Crystal & Case & Method & Remark & Result \\
\hline
a single Cr adatom on W(110) & - & transition-state theory on PBEsol with r²SCAN+rVV10's prefactor & the same calculation in r2SCAN+rVV10 missed its lab check on barriers; functionals disagree on its spin & rate per path of hopping in the easiest direction (25 °C) 3800 s⁻¹; rate per path of hopping in the easiest direction (100 °C) 230000 s⁻¹; rate per path of hopping in the easiest direction (250 °C) 2.5e+07 s⁻¹; rate per path of hopping in the easiest direction (400 °C) 3.3e+08 s⁻¹ \\
amorphous InZnO_x (In/Zn = 1/2) & O atom (bonded to 2 In and 2 Zn; 3.83 Å from the defect) at an O vacancy (charge +2; the missing O was bonded to 2 In and 2 Zn; nearest metals In at 2.2 Å, Zn at 2.2 Å, In at 2.3 Å, Zn at 2.8 Å and Zn at 3.4 Å) & LAK on r²SCAN geometries & such values missed their lab check; a learned potential made the glass & quadrupole coupling C_Q of ¹⁷O 1.53 MHz \\